Q: What does r²SCAN give for ZnAgMg4 in I422?
A: The Fermi-level density of states is 0.29 per eV per atom.

Task: estimate the r²SCAN result for TlPd5As in P4/mmm.
Answer: Fermi-level density of states 0.155 per eV per atom